Simulation summary

crystal, case, theory, remark, result
Langmuir–Hinshelwood step N₂H₄* + O* → NH₂NH* + OH* on the (0001) surface of Ru precovered with 9.8 O per nm², slab area 1.02 × 10⁻¹⁴ cm² per cell, optB88-vdW//rev-vdW-DF2, not checked against measurements, Δ_rE for separately adsorbed species -0.13 eV
reaction Mo(CH2CHCH2)(Cp)* → Mo(Cp)* + CH2CHCH2* on Mo(111), -, r²SCAN+rVV10//rev-vdW-DF2, this method puts whole depositions too far uphill, Δ_rE for separately adsorbed species -0.56 eV
amorphous SiO2 with 4.1 OH per nm², "reaction Mo(C6H6)2 → Mo(C6H6)* + C6H6, 1.45 nm² cell", r²SCAN+rVV10, not checked against measurements; a structure isn't fully relaxed; one patch of a glass that a learned potential made; the slab has a lower form, reaction energy from the separated reactants to the separated products 2.22 eV